Simulation summary

compound; symmetry; functional; computed band gap [eV]
Li6MgBr6Cl2; Fm-3m; hybrid DFT (HSE06); 6.2